Task: estimate the r²SCAN+rVV10//rev-vdW-DF2 result for the MoSi₂(10-11) surface reaction SiHBr₂* → SiBr₂* + H* (hexagonal crystal structure, Si-terminated slab) (remark: not checked against measurements; the surface itself rearranges).
Answer: reaction energy (each species adsorbed separately) -0.69 eV

Task: estimate the RPBE//rev-vdW-DF2 result for H abstraction from CH₃OH* to give CH₂OH* and H* on Mo(110) bearing 1.7 PhEt per nm² (1.75 nm² cell, PhEt: ethylbenzene) (remark: not checked against measurements; the search may have missed a lower arrangement of the layer).
Answer: reaction energy (each species adsorbed separately) -0.34 eV